Calculated properties

Within DFT (r2SCAN), Li2AgF6 [P42/mnm] is found to have a formation enthalpy of -1.98 eV per atom.
C2GaHf4Zn [P-6m2, No. 187] was studied in DFT (r2SCAN), where its formation enthalpy equals -0.73 eV per atom.
IK4O5 [I4, No. 79] was studied in DFT (r2SCAN), where its formation enthalpy equals -1.28 eV per atom.
AsB2Rh5Sc2 [P4/mbm, No. 127] was studied in DFT (r2SCAN), where its formation enthalpy equals -0.88 eV per atom.
Within r2SCAN+rVV10, BaScSe3 [C2/m, No. 12] is found to have a formation enthalpy of -1.87 eV per atom.
Within DFT (r2SCAN), RaPuO4(OH)·H2O [P-1, No. 2] is found to have a formation enthalpy of -2.05 eV per atom.
Ti6Nb2V [C2/m] was studied in DFT (r2SCAN), where its formation enthalpy equals 0.05 eV per atom.
Br6Cs2KY [P2_1/c, No. 14] was studied in r2SCAN+rVV10, where its formation enthalpy equals -2.13 eV per atom.
Br5RbSrZn [C2/c, No. 15] was studied in r2SCAN+rVV10, where its formation enthalpy equals -1.76 eV per atom.
AuGdIn [P-62m, No. 189] was studied in DFT (r2SCAN), where its formation enthalpy equals -0.82 eV per atom.
AgIr2La2 [Immm, No. 71] was studied in DFT (r2SCAN), where its formation enthalpy equals -0.60 eV per atom.
ScNi2B2C (scandium nickel borocarbide) [I4/mmm, No. 139] was studied in DFT (r2SCAN), where its formation enthalpy equals -0.54 eV per atom.
CrNb3Se6 [P6_322, No. 182] was studied in DFT (r2SCAN), where its formation enthalpy equals -1.02 eV per atom.
Within DFT (r2SCAN), Mg3Ru2PtSn3 [P-62m] is found to have a formation enthalpy of -0.31 eV per atom.
Within DFT (r2SCAN), Ca3Pd2Zn3 [Cmcm] is found to have a formation enthalpy of -0.54 eV per atom.
Within r2SCAN+rVV10, PaPo3Rb [P6_3/mmc, No. 194] is found to have a formation enthalpy of -0.79 eV per atom.
Ca3CeN6Pu2 [C2/m, No. 12] was studied in DFT (r2SCAN), where its formation enthalpy equals -1.48 eV per atom.
Within r2SCAN+rVV10, Ag2Cl4KLi [I222, No. 23] is found to have a formation enthalpy of -1.42 eV per atom.
CoNi8S2Sn2 [I-4m2, No. 119] was studied in DFT (r2SCAN), where its formation enthalpy equals -0.21 eV per atom.
Within DFT (r2SCAN), Ga6HfMn6 [Imm2, No. 44] is found to have a formation enthalpy of -0.24 eV per atom.
Within DFT (r2SCAN), Ba2MgIn6 [P-3m1] is found to have a formation enthalpy of -0.47 eV per atom.
Within DFT (r2SCAN), Pd5V [Cmmm, No. 65] is found to have a formation enthalpy of -0.22 eV per atom.
Fe6Ni5Rh [Cmmm, No. 65] was studied in DFT (r2SCAN), where its formation enthalpy equals -0.10 eV per atom.
Within DFT (r2SCAN), AgLa2Mg4Pd [Amm2, No. 38] is found to have a formation enthalpy of -0.39 eV per atom.